Computed values

According to PBE, hawleyite (cadmium(II) sulfide) has a bulk modulus of 54 GPa. Experimentally, CdS (hexagonal, P63mc) has a bulk modulus of 59 GPa (polycrystal, 293 K). According to optB88-vdW, the (010) surface of CoPtGeSi [Pmc21] (18.1 Å film) has a density of states within about 0.2 eV of the Fermi level of 0.331 states/eV per atom. At the PBEsol level, an In substitutional on Zn (site 2 of 5) in CdZn<sub>5</sub>O<sub>6</sub> [P3m1, #156] (20% In-doped) (remark: doubtful) shows a net spin moment of the cell of 0.002 μB and a largest spin moment on one atom of 0.001 μB. According to HSE06@PBE, the (001) surface of rock-salt ZnO [Fm-3m] (12.8 Å film) has an electron affinity of 3.99 eV. Experiment gives ZnO (P63mc) an electron affinity of 4.2 eV. According to PBE, a Mg substitutional on In in InAg<sub>3</sub>O<sub>2</sub> [R-3m, #166] (substitution level 1/4) has a lattice constant a of 6.599 Å, a lattice constant c of 9.351 Å, a mean distance from the doped site to its 2 nearest neighbours of 1.891 Å and a change in volume per atom of -2.350 %. According to PBEsol, the (11-20) surface plane of LiYNCl [R3m, #160] (3.5 Å thick) has a calculated band gap of 2.07 eV. At the PBE level, a (11-20) film of ScB2 (about 11 Å thick, with Hf for the outermost Sc) shows a work function of 4.07 eV. According to WC, a (001) film of TiAu2 (about 13 Å thick, with Hg for the outermost Au) has a density of states within about 0.2 eV of the Fermi level of 0.687 states/eV per atom and a largest spin moment on one atom of 0.412 μB. At the PBE level, a neutral native Br interstitial in vacancy-ordered double perovskite rubidium hexabromostannate(IV) (36 atoms/cell) (remark: doubtful: the cell's symmetry or starting geometry may have kept it from a lower structure) shows a largest shift of a host atom of 0.085 Å. According to PBE+D3(BJ), a 2D slab of InGa<sub>3</sub>Te<sub>2</sub>SeS (remark: doubtful: it includes the strain energy of another functional's geometry) has a formation energy of -0.35 eV/atom. According to PBE, the (010) surface plane of SiCO<sub>4</sub> [Cc, #9] (3.9 Å thick) has a mean distance to the nearest neighbour of 1.431 Å, a distance between the film's outermost nuclei of 2.111 Å and a shortest distance between two atoms of 1.356 Å. According to PBE, a neutral Si vacancy in A15 trivanadium silicide (32-atom supercell, Si-rich conditions) has a formation energy of 4.91 eV.